r2SCAN+U gives BiMnIrO6 [P42nm] (at 300 K) a frequency at 50% cumulative lattice thermal conductivity for 100 nm grains of 75 cm-1 and a frequency at 90% cumulative lattice thermal conductivity for 100 nm grains of 245 cm-1.

HSE06 + SOC gives holes in the valence band of Ca3TeO6 [P2_1/c, #14] a maximum power factor per unit relaxation time (PF/τ) at 300 K of 19 ×10¹⁰ W/(m K² s), a maximum power factor per unit relaxation time (PF/τ) at 600 K of 22 ×10¹⁰ W/(m K² s) and a maximum power factor per unit relaxation time (PF/τ) at 900 K of 21 ×10¹⁰ W/(m K² s).

Measurements on CuInSe2 (chalcopyrite, I-42d) find an electronic permittivity of 8.1 (300 K) and a refractive index of 2.8 (at 600 nm). r2SCAN and r2SCAN+rVV10 predicts that CuInSe2 [I-42m, #121] has a high-frequency relative permittivity of 6.94, an ionic permittivity of 3.90, a refractive index of 2.64, a double refraction of 0.021, a normal-incidence reflectivity from ε∞ of 0.202 and an electronic contribution to the polarizability of 16.3 Å³ per formula unit.

HSE06 + SOC predicts that BaAgAuSiTe4 [C2, #5] has an undoped Seebeck coefficient at 300 K in the density-of-states scattering model of 217 uV/K, an undoped Seebeck coefficient at 600 K in the density-of-states scattering model of 110 uV/K and an undoped Seebeck coefficient at 900 K in the density-of-states scattering model of 79 uV/K.

r2SCAN+U gives Ba2VO(PO4)2 [C2/c, #15] a root-mean-square displacement of barium atoms along a at 298 K of 0.098 Å, an rms vibrational amplitude of Ba in the b direction at 298 K of 0.098 Å, a 298 K rms displacement ⟨u_c²⟩^(1/2) of barium atoms of 0.094 Å, a root-mean-square displacement of vanadium atoms along a at 298 K of 0.073 Å, an rms vibrational amplitude of V in the b direction at 298 K of 0.096 Å and a 298 K rms displacement ⟨u_c²⟩^(1/2) of vanadium atoms of 0.075 Å.

r2SCAN+rVV10 gives Ba2SiS4 [Pnma, #62] a vibrational contribution to the free energy at 50 K of 37 meV atom⁻¹, a vibrational contribution to the free energy at 100 K of 33 meV atom⁻¹, a vibrational contribution to the free energy at 200 K of 12 meV atom⁻¹, a vibrational contribution to the free energy at 298 K of -19 meV atom⁻¹, a vibrational contribution to the free energy at 600 K of -154 meV atom⁻¹ and a vibrational contribution to the free energy at 1000 K of -391 meV atom⁻¹.

r2SCAN+rVV10 predicts that Ag2CdSiSe4 [I-42m, #121] (remark: without LO-TO splitting) has an ω_max(Γ) of 412 cm-1.

Experiment gives HfO2 (phase not stated) an electronic permittivity of 4 (refractive index squared) and a refractive index of 1.95 (infrared). HSE06 predicts that HfO2 [Pca21] has a high-frequency relative permittivity of 4.41, a refractive index of 2.10, a double refraction of 0.045, a normal-incidence reflectivity from ε∞ of 0.126 and an electronic contribution to the polarizability of 4.24 Å³ per formula unit.